Computed values

| Crystal | Symmetry | Case | Theory | Remark | Result | lab value |
|---|---|---|---|---|---|---|
| Al2Ru | I4/mmm | (100) face, 9.5 Å film | PBEsol | doubtful: it includes the strain energy of another functional's geometry | surface energy 2.7 J/m² | - |
| AlInO3 | R3c | - | mBJ | - | hole mass (harmonic mean over directions) 3.024 m_e | - |
| tin monoxide | Pmn21 | two-dimensional (2D) nanosheet, 2 layers | HSE06@PBE | - | ionization energy 5.8 eV | SnO (P4/nmm): ionisation energy = 4.65 eV (film, p-type, measured in air, photoelectron spectroscopy in air) |
| Ga2InCu3S3Se3 | P31m | - | PBEsol | - | theoretical band gap 0.0 eV | - |
| PdSeS | P21/c | (001) face, 11.3 Å film | PBEsol | - | work function 5.1 eV | - |
| silver chloride | - | (001) slab, about 11 Å thick | HSE06@PBE | - | ionization energy 6.7 eV | - |
| Al3GaN4 | Pm-3m | C substituting for N (next to 6 Al), 1 in 16 | PBEsol | doubtful | net spin moment of the cell 0.344 μB; largest spin moment on one atom 0.079 μB | - |
| BiSbSe2I2 | Pmn21 | As substituting for Se (next to 1 Bi and 2 Sb), 1 in 8 | PBE+D3 | doubtful: it includes the strain energy of another functional's geometry | substitution energy 1.5 eV | - |